Calculated properties

MgNi2Al2 in P4/mbm; r2SCAN; interband ε2 at 0.5 eV 43; interband ε2 at 0.75 eV 23; interband ε2 at 1 eV 34; interband ε2 at 1.25 eV 30; interband ε2 at 1.5 eV 20; interband ε2 at 2 eV 23
ordered Sr1.5Ca1.5Zn2 in Amm2, no. 38; r2SCAN; interband ε2 at 3 eV 1.3; interband ε2 at 5 eV 2.7
Ca1 Ir1 La1 Sr2 in P4/mmm, no. 123; r2SCAN; interband ε2 at 3 eV 7.9; interband ε2 at 5 eV 3.0
TiCu2Au3 in P4/mmm; r2SCAN; interband ε2 at 0.5 eV 54; interband ε2 at 0.75 eV 55; interband ε2 at 1 eV 47; interband ε2 at 1.25 eV 28; interband ε2 at 1.5 eV 18; interband ε2 at 2 eV 14